At the PBE0-D3(BJ) on r²SCAN+rVV10 geometries level, the reaction Hf-O + NH3 → Hf-NH2 + H-O of one molecule with one Hf-O bond in amorphous phase of HfAl2O5 (single 3.89 Å bond chosen for low ETS, 6 O around the attacked Hf, 1 Al and 2 Hf around the leaving O, whose other bonds make 64°, 67° and 134° with this one) (remark: barely checked against measurements; a learned potential made the glass; other bonds change too; probably about 0.2 eV too low, to judge by coupled cluster on molecules; the search is unsure in glasses with a metal; the attacked bond doesn't fully break; a higher saddle may lie on the way; counted from a lower form of the glass) shows an energy of the activated complex relative to the free gas and the bare glass of -0.06 eV.